| Crystal | Case | Method | Remark | Distance between the attacked Ge and the leaving S [Å] | Distance of the molecule's sulfur atom from the attacked germanium atom [Å] | d(S_molecule–H_transferred) [Å] | Distance of the transferred hydrogen atom from the leaving sulfur atom [Å] |
|---|---|---|---|---|---|---|---|
| GeS2 in non-crystalline form | reaction Ge-S + H2S → Ge-SH + H-S of one molecule with one Ge-S bond, in the pre-reactive complex for attack at Ge in 4-fold S coordination, at a typical 2.21 Å bond to a leaving S that links 2 Ge at an angle of 98° | r2SCAN+rVV10 | a learned potential made the glass | 2.19 | 4.41 | 1.34 | 2.72 |